At the r²SCAN+rVV10 level, a 2D form of SnPtSSe3 [Pm, #6] (4 ML) shows a calculated minimum direct band gap of 0.773 eV. According to r²SCAN, the (11-20) surface plane of ordered Zr0.5Ti0.5N [R-3m, #166] (d_slab = 6.3 Å) has an E_vac − EF of 2.96 eV. At the PBEsol level, a neutral Mo vacancy in C14 Be2Mo [P63/mmc] (36-atom cell) shows a DOS within ~0.4 eV of EF of 0.315 states/eV per atom. At the r²SCAN+rVV10 level, a 2D form of ordered AlTe0.5Se0.5 [R3m, #160] (2 ML) (remark: doubtful) shows a VBM depth below vacuum of 5.34 eV. At the HSE06@PBE level, the point defect Mo_{W}^{0} (next to 3 Se and 3 Te) in WMoSe3Te [P3m1, #156] (36-atom supercell) shows a calculated widest gap in the density of states around EF of 1.002 eV and a calculated HOMO-LUMO energy gap ΔEHL of 1.002 eV. At the PBE level, the point defect H_{i}^{0} in HfZr2TiO8 [Pm, #6] (supercell size: 24 atoms, reference: pure elements) shows an E_f of 2.64 eV. According to PET-OMat-S (machine-learned potential), ordered Si0.5Sn0.375Ge0.125 [P-43m, #215] has a K0 of 56 GPa. According to PET-OMat-S (machine-learned potential), ordered NiGe0.5Si0.5 [P21, #4] has a min. optical phonon freq. at Γ (imag. as negative) of 88.75 1/cm.